Calculated properties

When orthorhombic HfNi5B2 (Immm) is calculated with r2SCAN, the intensity reflection coefficient at 450 nm is 58 %, the intensity reflection coefficient at 550 nm is 63 %, the intensity reflection coefficient at 633 nm is 63 % and the intensity reflection coefficient at 650 nm is 64 %.
We ran r2SCAN on orthorhombic Ag3Ga2Al (Pmmn) and found that its intensity reflection coefficient at 450 nm is 75 %, its intensity reflection coefficient at 550 nm is 73 %, its intensity reflection coefficient at 633 nm is 74 % and its intensity reflection coefficient at 650 nm is 75 %.
We ran r2SCAN on cubic KLi4Pd3F12 (Im-3) and found that its intensity reflection coefficient at 450 nm is 9 %, its intensity reflection coefficient at 550 nm is 8 %, its intensity reflection coefficient at 633 nm is 8 % and its intensity reflection coefficient at 650 nm is 8 %.
When YCu2AlSi (I4mm) is calculated with r2SCAN, the intensity reflection coefficient at 450 nm is 43 %, the intensity reflection coefficient at 550 nm is 45 %, the intensity reflection coefficient at 633 nm is 47 % and the intensity reflection coefficient at 650 nm is 48 %.
We ran r2SCAN+rVV10 on orthorhombic AgAuSnSe4 (Imma) and found that its intensity reflection coefficient at 450 nm is 28 %, its intensity reflection coefficient at 550 nm is 28 %, its intensity reflection coefficient at 633 nm is 32 % and its intensity reflection coefficient at 650 nm is 32 %.
When monoclinic La4Pd2Ag5 (P2/m) is calculated with r2SCAN, the intensity reflection coefficient at 450 nm is 42 %, the intensity reflection coefficient at 550 nm is 49 %, the intensity reflection coefficient at 633 nm is 56 % and the intensity reflection coefficient at 650 nm is 57 %.
When orthorhombic Ag5Zn6Ga (Immm) is calculated with r2SCAN, the intensity reflection coefficient at 450 nm is 72 %, the intensity reflection coefficient at 550 nm is 75 %, the intensity reflection coefficient at 633 nm is 75 % and the intensity reflection coefficient at 650 nm is 75 %.
When hexagonal BaPd3Pt2 (P6/mmm) is calculated with r2SCAN, the intensity reflection coefficient at 450 nm is 58 %, the intensity reflection coefficient at 550 nm is 58 %, the intensity reflection coefficient at 633 nm is 63 % and the intensity reflection coefficient at 650 nm is 63 %.